Simulation summary

SCAN+rVV10 run on Zr2Hf2C3N (R-3m) finished: density of states within about 0.2 eV of the Fermi energy = 0.137 states/eV per atom
DFT-PBEsol run on Y3HfO (Pm-3m) finished: density of states within about 0.2 eV of the Fermi energy = 1.139 states/eV per atom, arithmetic mean of the Voigt and Reuss shear moduli = 39.19 GPa, VRH-averaged elastic modulus E = 101.7 GPa, single-crystal elastic constant C11 = 111.4 GPa, single-crystal elastic constant C12 = 69.87 GPa, single-crystal elastic constant C44 = 59.91 GPa
BEEF-vdW run on PtAuAg2 (R-3m), [0001] axis strained uniaxially by +1.2% finished: density of states within about 0.2 eV of the Fermi energy = 0.346 states/eV per atom, average vF = 9.606 10⁵ m/s
hybrid DFT (HSE06) run on Ca2MgPt4Ge3 (P-4m2) finished: density of states within about 0.2 eV of the Fermi energy = 0.459 states/eV per atom
rev-vdW-DF2 run on H2Mn2O3 (P-3m1), using the H2Zn2O3 cell parameters finished: density of states within about 0.2 eV of the Fermi energy = 0.365 states/eV per atom, degree of spin polarisation around EF = 49.26 %, single-crystal elastic constant C11 = 124.0 GPa, single-crystal elastic constant C12 = 64.92 GPa, single-crystal elastic constant C13 = 26.82 GPa, single-crystal elastic constant C33 = 121.9 GPa
vdW-DF-C09 run on MoMnFeGa (F-43m) finished: density of states within about 0.2 eV of the Fermi energy = 0.315 states/eV per atom, average vF = 2.628 10⁵ m/s, arithmetic mean of the Voigt and Reuss shear moduli = 117.8 GPa, VRH-averaged elastic modulus E = 307.1 GPa, single-crystal elastic constant C11 = 386.6 GPa, single-crystal elastic constant C12 = 197.9 GPa
vdW-DF3-opt1 run on Ti4PdCu (P4/mmm) finished: density of states within about 0.2 eV of the Fermi energy = 0.558 states/eV per atom
hybrid DFT (HSE06) run on IrNiAg3Pt2 (Cm), using the IrNiCu2Ag3 cell parameters (remark: doubtful: the cell isn't fully relaxed) finished: density of states within about 0.2 eV of the Fermi energy = 0.367 states/eV per atom, degree of spin polarisation around EF = -19.45 %, highest spin moment of any atom = 0.963 Bohr magnetons
r2SCAN+rVV10 run on LaRhPdSbAs (P4/nmm) finished: density of states within about 0.2 eV of the Fermi energy = 0.404 states/eV per atom
mBEEF run on TaNb4MoC3 (Cm) finished: density of states within about 0.2 eV of the Fermi energy = 0.382 states/eV per atom
hybrid DFT (HSE06) run on B2 TiPt (Pm-3m) finished: density of states within about 0.2 eV of the Fermi energy = 0.887 states/eV per atom, average vF = 5.398 10⁵ m/s
PBEsol+D3(BJ) run on MgCd3Se3Te (Pmm2) finished: density of states within about 0.2 eV of the Fermi energy = 0.221 states/eV per atom
LDA (VWN) run on In3Sn (P6_3/mmc) (remark: doubtful) finished: density of states within about 0.2 eV of the Fermi energy = 0.481 states/eV per atom
r2SCAN+rVV10 run on V3Mo2Cr4 (P-3m1) finished: density of states within about 0.2 eV of the Fermi energy = 0.529 states/eV per atom
DFT (LDA) run on Mg3YLu2Ir2Au (Amm2) finished: density of states within about 0.2 eV of the Fermi energy = 0.583 states/eV per atom
hybrid DFT (HSE06) run on CdRhTe (F-43m) finished: density of states within about 0.2 eV of the Fermi energy = 0.419 states/eV per atom, average vF = 7.451 10⁵ m/s